We ran HSE on N<sub>6</sub>WZr<sub>3</sub> in Ia-3 and found that its calculated minimum vertical gap between the valence and conduction bands is 1.87 eV and its calculated energy gap including spin-orbit interaction is 1.83 eV.

When BiPd<sub>6</sub>Zr in P4/mmm is calculated with r²SCAN, the cell volume per atom is 16.6 A^3/atom.

When kilchoanite (tricalcium disilicate) is calculated with r²SCAN, the shallow-donor binding energy in the hydrogenic effective-mass approximation is 158.0 meV, the hydrogenic donor radius is 5.8 Å and the total (electronic + ionic) dielectric constant ε<sub>0</sub> for screening of a point charge is 8.4.

When CoMn in Pm-3m is calculated with r²SCAN, the modulus of rigidity is 119 GPa and the Young's modulus is 299 GPa.